DFT results

According to r2SCAN ΔSCF on r2SCAN+rVV10 geometries, a Ta atom (bonded to 5 Cl, and to O of the surface) of intact adsorbed TaCl5 on surface-hydroxylated (0001) α-Al<sub>2</sub>O<sub>3</sub> (areal density of bridging OH = 15.3 nm⁻²) (coverage 0.73 per nm²) (remark: not checked against measurements; a bond of the surface opens; less sure for a transition metal in a compound) has a Ta 4f7/2 XPS shift due to initial-state effects, relative to Ta with 5 bonded Cl neighbors in TaCl<sub>5</sub> vapor of -1.40 eV.
At the r2SCAN ΔSCF on r2SCAN+rVV10 geometries level, a Ta atom (bonded to H and 5 Cl) of intact adsorbed TaCl5 on Si(100)-(2×1), with one H on each dimer atom (coverage 0.85 per nm²) (remark: not checked against measurements; less sure for a transition metal in a compound) shows a Ta 4f7/2 XPS shift due to initial-state effects, relative to Ta with 5 bonded Cl neighbors in TaCl<sub>5</sub> vapor of -0.51 eV.